Relaxed structures from a DFT study of these cases:
- the reaction Ni* + NMe3(g) → Ni(NMe3)* at the added Ni atom (originally bonded to 4 Cl) on NiCl2(10-14) with one added NiCl2 unit
- the reaction Ni(NMe3)* + 2 Cl* → NiCl2(NMe3)(g) at the added Ni atom (originally bonded to 4 Cl) on NiCl2(10-14) with one added NiCl2 unit
- the reaction Ni* + 2 Cl* → NiCl2(g) at the added Ni atom (originally bonded to 4 Cl) on NiCl2(10-14) with one added NiCl2 unit
- the reaction Ni* + 2 Cl* + NMe3(g) → NiCl2(NMe3)(g) at the added Ni atom (originally bonded to 4 Cl) on NiCl2(10-14) with one added NiCl2 unit
- the etch reaction NiCl2(s) + NMe3(g) → NiCl2(NMe3)(g) of bulk NiCl2 (R-3m)
- the added Ni atom (originally bonded to 4 Cl) carrying 1 NMe3 on NiCl2(10-14) with one added NiCl2 unit

They can include metastable forms and reference structures, such as a clean host or a free molecule. Learned potentials proposed many of the starting structures, and made any amorphous part.

A slab (C3Cl50H9NNi25, net moment 50 μB), relaxed in r2SCAN+rVV10 with the first 18 atoms held:
88
Lattice="12.4831 0 0 -4.6805 11.5724 0 0 0 30" pbc="T T F"
Cl 9.55 1.821 6
Cl 6.689 3.749 6
Cl 3.828 5.678 6
Cl 0.968 7.607 6
Cl -1.893 9.536 6
Cl 7.73 11.464 6
Cl 4.924 1.132 6.312
Cl 2.064 3.06 6.312
Cl -0.797 4.989 6.312
Cl 8.825 6.918 6.312
Cl 5.965 8.847 6.312
Cl 3.104 10.775 6.312
Ni 7.295 1.563 6.384
Ni 4.435 3.492 6.384
Ni 1.574 5.42 6.384
Ni -1.287 7.349 6.384
Ni 8.336 9.278 6.384
Ni 5.475 11.207 6.384
Ni 4.862 1.03 8.734
Cl 7.217 1.448 8.702
Cl -0.351 2.58 8.738
Ni 2.003 2.967 8.714
Cl 4.361 3.374 8.699
Cl 9.278 4.503 8.735
Ni -0.854 4.907 8.711
Cl 1.502 5.314 8.7
Cl 6.425 6.428 8.739
Ni 8.772 6.834 8.711
Cl -1.354 7.247 8.702
Ni 5.901 8.756 8.714
Cl 8.265 9.171 8.7
Ni 3.033 10.68 8.734
Cl 5.394 11.094 8.699
Cl 2.517 0.635 8.761
Cl 3.547 8.357 8.762
Cl 0.689 10.279 8.797
Cl 0.09 0.189 11.125
Cl 4.816 0.981 11.13
Cl 9.724 2.095 11.142
Ni -0.398 2.515 11.124
Cl 1.948 2.913 11.095
Cl 6.88 4.013 11.142
Ni 9.229 4.431 11.113
Cl -0.911 4.838 11.103
Cl 4.044 5.941 11.126
Ni 6.383 6.36 11.124
Cl 8.729 6.756 11.103
Cl 5.872 8.685 11.096
Cl 3.006 10.619 11.13
Ni 2.463 0.583 11.154
Ni 3.518 8.288 11.155
Ni 0.647 10.217 11.218
Cl 1.167 7.894 11.276
Cl -1.703 9.829 11.276
Ni -0.004 0.064 13.433
Ni 3.961 5.804 13.432
Cl 2.335 0.582 13.546
Ni 9.641 1.969 13.451
Ni 6.793 3.89 13.452
Cl 9.166 4.336 13.542
Cl 3.563 8.169 13.546
Cl -0.491 2.428 13.551
Cl 6.337 6.241 13.551
Cl 0.606 10.156 13.617
Cl 1.709 5.498 13.669
Ni 1.217 7.783 13.687
Cl 8.356 9.435 13.67
Ni -1.823 9.835 13.687
Cl 4.553 3.621 13.847
Cl -1.202 7.476 13.831
Cl 5.554 11.363 13.846
Cl 7.397 1.713 13.859
H -1.308 5.156 15.514
H 9.163 6.513 15.499
Ni -0.795 8.081 16.016
Cl 1.385 7.732 16.109
Cl -1.932 9.975 16.108
C -1.216 5.309 16.588
C 9.26 6.667 16.572
H 8.849 7.642 16.828
H -0.162 5.29 16.858
N -1.794 6.622 16.946
H -1.751 4.511 17.115
H 8.712 5.88 17.102
C -1.64 6.866 18.392
H -0.581 6.845 18.65
H -2.057 7.843 18.637
H -2.165 6.096 18.968

A slab (C3Cl50H9NNi25, net moment 50 μB), relaxed in r2SCAN+rVV10 with the first 18 atoms held:
88
Lattice="12.4831 0 0 -4.6805 11.5724 0 0 0 30" pbc="T T F"
Cl 9.55 1.821 6
Cl 6.689 3.749 6
Cl 3.828 5.678 6
Cl 0.968 7.607 6
Cl -1.893 9.536 6
Cl 7.73 11.464 6
Cl 4.924 1.132 6.312
Cl 2.064 3.06 6.312
Cl -0.797 4.989 6.312
Cl 8.825 6.918 6.312
Cl 5.965 8.847 6.312
Cl 3.104 10.775 6.312
Ni 7.295 1.563 6.384
Ni 4.435 3.492 6.384
Ni 1.574 5.42 6.384
Ni -1.287 7.349 6.384
Ni 8.336 9.278 6.384
Ni 5.475 11.207 6.384
Ni 4.863 1.032 8.733
Cl 7.218 1.449 8.704
Cl -0.348 2.581 8.74
Ni 2.006 2.969 8.714
Cl 4.362 3.377 8.7
Cl 9.28 4.505 8.735
Ni -0.852 4.91 8.71
Cl 1.503 5.317 8.701
Cl 6.426 6.43 8.74
Ni 8.773 6.837 8.711
Cl -1.354 7.25 8.703
Ni 5.903 8.759 8.714
Cl 8.267 9.173 8.701
Ni 3.035 10.682 8.733
Cl 5.396 11.097 8.7
Cl 2.518 0.635 8.762
Cl 3.548 8.359 8.762
Cl 0.69 10.279 8.8
Cl 0.091 0.191 11.125
Cl 4.815 0.983 11.13
Cl 9.724 2.096 11.139
Ni -0.397 2.516 11.123
Cl 1.95 2.914 11.096
Cl 6.878 4.015 11.14
Ni 9.229 4.431 11.112
Cl -0.911 4.839 11.103
Cl 4.044 5.943 11.126
Ni 6.384 6.362 11.124
Cl 8.731 6.756 11.103
Cl 5.873 8.686 11.095
Cl 3.009 10.618 11.13
Ni 2.463 0.582 11.155
Ni 3.519 8.288 11.154
Ni 0.648 10.218 11.22
Cl 1.168 7.894 11.277
Cl -1.702 9.828 11.276
Ni -0.007 0.062 13.431
Ni 9.639 1.968 13.449
Ni 6.793 3.887 13.449
Ni 3.963 5.804 13.432
Cl 2.334 0.577 13.546
Cl -0.491 2.428 13.549
Cl 9.165 4.333 13.542
Cl 6.338 6.242 13.549
Cl 3.563 8.168 13.545
Cl 0.606 10.155 13.618
Cl 1.713 5.494 13.671
Ni 1.219 7.781 13.686
Cl 8.351 9.432 13.668
Ni -1.827 9.832 13.687
Cl 4.554 3.621 13.843
Cl -1.201 7.475 13.826
Cl 5.55 11.365 13.842
Cl 7.395 1.708 13.854
H -1.293 5.147 15.52
H 9.18 6.491 15.497
Ni -0.789 8.085 16.003
Cl 1.39 7.74 16.108
Cl -1.933 9.972 16.106
C -1.187 5.316 16.59
C 9.278 6.657 16.568
H -0.129 5.313 16.846
H 8.86 7.631 16.815
N -1.775 6.627 16.939
H -1.705 4.52 17.136
H 8.738 5.871 17.108
C -1.619 6.884 18.382
H -0.559 6.878 18.636
H -2.047 7.857 18.621
H -2.133 6.112 18.965

A slab (C3Cl50H9NNi25, net moment 50 μB), relaxed in r2SCAN+rVV10 with the first 18 atoms held:
88
Lattice="12.4831 0 0 -4.6805 11.5724 0 0 0 30" pbc="T T F"
Cl 9.55 1.821 6
Cl 6.689 3.749 6
Cl 3.828 5.678 6
Cl 0.968 7.607 6
Cl -1.893 9.536 6
Cl 7.73 11.464 6
Cl 4.924 1.132 6.312
Cl 2.064 3.06 6.312
Cl -0.797 4.989 6.312
Cl 8.825 6.918 6.312
Cl 5.965 8.847 6.312
Cl 3.104 10.775 6.312
Ni 7.295 1.563 6.384
Ni 4.435 3.492 6.384
Ni 1.574 5.42 6.384
Ni -1.287 7.349 6.384
Ni 8.336 9.278 6.384
Ni 5.475 11.207 6.384
Ni 4.86 1.031 8.727
Cl 7.215 1.444 8.703
Cl -0.346 2.581 8.736
Ni 2.006 2.966 8.714
Cl 4.365 3.372 8.701
Cl 9.283 4.51 8.739
Ni -0.851 4.911 8.715
Cl 1.507 5.315 8.701
Cl 6.425 6.433 8.737
Ni 8.773 6.839 8.715
Cl -1.352 7.251 8.703
Ni 5.899 8.758 8.714
Cl 8.264 9.176 8.701
Ni 3.035 10.678 8.727
Cl 5.391 11.098 8.701
Cl 2.519 0.629 8.764
Cl 3.54 8.357 8.765
Cl 0.681 10.268 8.785
Cl 0.089 0.188 11.13
Cl 4.822 0.963 11.129
Cl 9.734 2.108 11.142
Ni -0.389 2.521 11.123
Cl 1.96 2.907 11.091
Cl 6.889 4.028 11.143
Ni 9.242 4.45 11.124
Cl -0.897 4.845 11.101
Cl 4.042 5.939 11.13
Ni 6.385 6.371 11.123
Cl 8.73 6.772 11.101
Cl 5.861 8.693 11.092
Cl 2.986 10.617 11.129
Ni 2.46 0.57 11.161
Ni 3.506 8.28 11.16
Ni 0.637 10.203 11.162
Cl 1.151 7.907 11.314
Cl -1.684 9.82 11.314
Ni -0.009 0.072 13.441
Ni 3.97 5.801 13.441
Cl 2.335 0.57 13.538
Ni 9.674 2.023 13.456
Cl -0.467 2.439 13.541
Ni 6.83 3.94 13.454
Cl 9.188 4.37 13.545
Cl 6.336 6.267 13.54
Cl 3.549 8.161 13.538
Cl 1.736 5.452 13.698
Ni 1.19 7.708 13.74
Cl 8.312 9.443 13.702
Ni -1.877 9.781 13.74
Cl 7.421 1.748 13.817
Cl 0.672 10.261 13.754
Cl 4.595 3.623 13.874
Cl -1.14 7.563 13.926
Cl 5.539 11.406 13.874
H 5.394 0.939 15.558
H 2.752 11.136 15.554
Ni 0.196 9.545 15.948
Cl 1.512 7.78 16.126
Cl -1.932 10.106 16.127
C 5.294 0.752 16.625
C 2.618 10.972 16.621
H 4.242 0.777 16.897
H 3.036 10.005 16.891
N 1.176 10.995 16.948
H 7.814 0.195 17.171
H 5.841 1.527 17.174
C 0.98 10.702 18.38
H 1.392 9.718 18.605
H -0.086 10.715 18.607
H 1.488 11.453 18.994

A slab (C3Cl50H9NNi25, net moment 50 μB), relaxed in r2SCAN+rVV10 with the first 18 atoms held:
88
Lattice="12.4831 0 0 -4.6805 11.5724 0 0 0 30" pbc="T T F"
Cl 9.55 1.821 6
Cl 6.689 3.749 6
Cl 3.828 5.678 6
Cl 0.968 7.607 6
Cl -1.893 9.536 6
Cl 7.73 11.464 6
Cl 4.924 1.132 6.312
Cl 2.064 3.06 6.312
Cl -0.797 4.989 6.312
Cl 8.825 6.918 6.312
Cl 5.965 8.847 6.312
Cl 3.104 10.775 6.312
Ni 7.295 1.563 6.384
Ni 4.435 3.492 6.384
Ni 1.574 5.42 6.384
Ni -1.287 7.349 6.384
Ni 8.336 9.278 6.384
Ni 5.475 11.207 6.384
Ni 4.864 1.031 8.731
Cl 7.221 1.45 8.704
Cl -0.35 2.583 8.738
Ni 2.004 2.97 8.711
Cl 4.361 3.376 8.7
Cl 9.277 4.503 8.734
Ni -0.854 4.912 8.709
Cl 1.504 5.318 8.701
Cl 6.423 6.432 8.737
Ni 8.773 6.837 8.708
Cl -1.351 7.251 8.702
Ni 5.903 8.76 8.713
Cl 8.266 9.175 8.701
Ni 3.034 10.682 8.73
Cl 5.398 11.092 8.701
Cl 2.514 0.636 8.761
Cl 3.547 8.359 8.76
Cl 0.688 10.28 8.797
Cl 0.09 0.191 11.122
Cl 4.812 0.983 11.126
Cl 9.721 2.092 11.136
Ni -0.401 2.515 11.123
Cl 1.947 2.914 11.093
Cl 6.875 4.015 11.136
Ni 9.227 4.429 11.109
Cl -0.912 4.838 11.099
Cl 4.043 5.941 11.123
Ni 6.382 6.359 11.121
Cl 8.727 6.757 11.097
Cl 5.87 8.683 11.096
Cl 3.007 10.616 11.126
Ni 2.46 0.581 11.152
Ni 3.517 8.287 11.153
Ni 0.645 10.216 11.216
Cl 1.169 7.891 11.273
Cl -1.706 9.826 11.273
Ni -0.009 0.063 13.43
Ni 9.64 1.966 13.445
Ni 6.791 3.888 13.445
Ni 3.961 5.801 13.432
Cl 2.334 0.577 13.544
Cl -0.492 2.428 13.548
Cl 9.163 4.336 13.535
Cl 6.334 6.24 13.548
Cl 3.558 8.164 13.544
Cl 0.603 10.156 13.61
Cl 1.714 5.488 13.667
Ni 1.217 7.776 13.684
Cl 8.352 9.434 13.666
Ni -1.827 9.832 13.683
Cl 4.551 3.619 13.841
Cl -1.196 7.472 13.823
Cl 5.551 11.362 13.843
Cl 7.396 1.711 13.853
H -1.305 5.144 15.486
H 9.17 6.498 15.502
Ni -0.794 8.072 16.011
Cl 1.387 7.729 16.108
Cl -1.934 9.962 16.106
C -1.196 5.291 16.559
C 9.277 6.641 16.576
H -0.137 5.276 16.812
H 8.863 7.611 16.847
N -1.773 6.599 16.936
H -1.718 4.488 17.09
H 8.738 5.845 17.103
C -1.607 6.828 18.382
H -0.545 6.807 18.629
H -2.025 7.8 18.643
H -2.124 6.049 18.953
